First-principles data

Ir4SrY (F-43m, cubic) was studied in DFT (r2SCAN), where its average Bader volume per Sr atom equals 15.2 Å^3, its average Bader volume per Y atom equals 14.3 Å^3 and its average Bader volume per Ir atom equals 20.2 Å^3. AgCl2Rb (Cmcm, orthorhombic) was studied in r²SCAN+rVV10, where its average Bader volume per Rb atom equals 27.4 Å^3, its average Bader volume per Ag atom equals 23.4 Å^3 and its average Bader volume per Cl atom equals 31.7 Å^3. Sc8Ni2Ir (C2/m) was studied in DFT (r2SCAN), where its average Bader volume per Sc atom equals 13.5 Å^3, its average Bader volume per Ni atom equals 33.0 Å^3 and its average Bader volume per Ir atom equals 42.1 Å^3. Cu2ErGaO7Sr2 (Ima2, orthorhombic) was studied in r²SCAN+U, where its average Bader volume per Sr atom equals 16.3 Å^3, its average Bader volume per Er atom equals 12.1 Å^3, its average Bader volume per Cu atom equals 9.6 Å^3, its average Bader volume per Ga atom equals 9.6 Å^3 and its average Bader volume per O atom equals 13.4 Å^3. Within r²SCAN+rVV10, BaCaLa2Se4 (P2/m, monoclinic) is found to have an average Bader volume per Ba atom of 26.4 Å^3, an average Bader volume per Ca atom of 14.9 Å^3, an average Bader volume per La atom of 23.9 Å^3 and an average Bader volume per Se atom of 36.4 Å^3. AlGaLaPt2 (P4/nmm, tetragonal) was studied in DFT (r2SCAN), where its average Bader volume per La atom equals 21.1 Å^3, its average Bader volume per Pt atom equals 27.6 Å^3, its average Bader volume per Ga atom equals 14.7 Å^3 and its average Bader volume per Al atom equals 6.7 Å^3. BeCl6Na4 (Cc, monoclinic) was studied in r²SCAN+rVV10, where its average Bader volume per Na atom equals 9.9 Å^3, its average Bader volume per Be atom equals 1.8 Å^3 and its average Bader volume per Cl atom equals 37.7 Å^3. Within DFT (r2SCAN), AlNiZn2 (Pmmn, orthorhombic) is found to have an average Bader volume per Ni atom of 15.5 Å^3, an average Bader volume per Zn atom of 13.8 Å^3 and an average Bader volume per Al atom of 8.1 Å^3. C5H11Cl2O3V (P-1, triclinic) was studied in r²SCAN+rVV10, where its average Bader volume per V atom equals 7.4 Å^3, its average Bader volume per H atom equals 6.6 Å^3, its average Bader volume per C atom equals 8.1 Å^3, its average Bader volume per O atom equals 13.9 Å^3 and its average Bader volume per Cl atom equals 29.7 Å^3. LaNiPtSn2 (P21/m, monoclinic) was studied in DFT (r2SCAN), where its average Bader volume per La atom equals 22.6 Å^3, its average Bader volume per Ni atom equals 16.4 Å^3, its average Bader volume per Pt atom equals 26.5 Å^3 and its average Bader volume per Sn atom equals 21.2 Å^3. BaDyFe2O5 (Pmma) was studied in r²SCAN+U, where its average Bader volume per Ba atom equals 22.1 Å^3, its average Bader volume per Dy atom equals 13.0 Å^3, its average Bader volume per Fe atom equals 9.2 Å^3 and its average Bader volume per O atom equals 12.7 Å^3. Within r²SCAN+rVV10, Rb3OI (P63/mmc) is found to have an average Bader volume per Rb atom of 29.7 Å^3, an average Bader volume per O atom of 20.5 Å^3 and an average Bader volume per I atom of 61.6 Å^3.